Ba2ScAsO6 (space group Fm-3m, cubic) / r2SCAN (remark: without LO-TO splitting) / highest-frequency Γ mode without LO–TO splitting: 716 cm^-1
YCuZnP2 (space group P3m1) / r2SCAN (remark: without LO-TO splitting) / highest-frequency Γ mode without LO–TO splitting: 340 cm^-1
LiSr2(CN2)I3 (space group Fd-3m) / r2SCAN (remark: without LO-TO splitting) / highest-frequency Γ mode without LO–TO splitting: 2091 cm^-1
BaCr(BO3)2 (space group P-1, triclinic) / r2SCAN+U (remark: has imaginary modes; without LO-TO splitting) / highest-frequency Γ mode without LO–TO splitting: 1245 cm^-1
YAuTe2 (space group Ima2) / r2SCAN+rVV10 (remark: without LO-TO splitting) / highest-frequency Γ mode without LO–TO splitting: 177 cm^-1
Dy(HCO2)3 (space group R3m) / r2SCAN (remark: without LO-TO splitting) / highest-frequency Γ mode without LO–TO splitting: 3069 cm^-1
Ti2AlN (space group P63/mmc) / r2SCAN (remark: without LO-TO splitting) / highest-frequency Γ mode without LO–TO splitting: 600 cm^-1
InGaAlSb3 (space group Imm2, orthorhombic) / r2SCAN+rVV10 (remark: without LO-TO splitting) / highest-frequency Γ mode without LO–TO splitting: 324 cm^-1
Ti2VO2(PO4)2 (space group P21/c, monoclinic) / r2SCAN+U (remark: without LO-TO splitting) / highest-frequency Γ mode without LO–TO splitting: 1112 cm^-1
Sr2RhTaO6 (space group Fm-3m) / r2SCAN (remark: has imaginary modes; without LO-TO splitting) / highest-frequency Γ mode without LO–TO splitting: 874 cm^-1
Ag3Cu3P2S8 (space group P1) / r2SCAN (remark: without LO-TO splitting) / highest-frequency Γ mode without LO–TO splitting: 513 cm^-1
Ag5AuF4 (space group Cm) / r2SCAN (remark: without LO-TO splitting) / highest-frequency Γ mode without LO–TO splitting: 294 cm^-1
Zr2FePtBi2 (space group I-42d) / r2SCAN (remark: without LO-TO splitting) / highest-frequency Γ mode without LO–TO splitting: 239 cm^-1
CuPtF6 (space group Cc, monoclinic) / r2SCAN (remark: without LO-TO splitting) / highest-frequency Γ mode without LO–TO splitting: 623 cm^-1
MnTaWO6 (space group P42nm, tetragonal) / r2SCAN+U (remark: without LO-TO splitting) / highest-frequency Γ mode without LO–TO splitting: 869 cm^-1
Sr2(CN2)F2 (space group P-3m1) / r2SCAN (remark: without LO-TO splitting) / highest-frequency Γ mode without LO–TO splitting: 2119 cm^-1